First-principles data

| Compound | System | Method | Remark | net per-cycle Ru growth at 100 °C [atoms/nm²] |
|---|---|---|---|---|
| thermal ALD of Ru on Ru(0001) from Ru(C6H6)(chd), then chd | doses: 10 Pa for 2 s then 100 Pa for 10 s, with 5 s purges, chd: 1,3-cyclohexadiene | a mean-field microkinetic model on r²SCAN+rVV10//rev-vdW-DF2 (worse than guessing on published processes) | this model missed its lab check; the model has no sink for the precursor's carbon, so any that stays limits growth; unlimited, CVD-like growth from an endless supply of gas, with solid C favoured | 120 |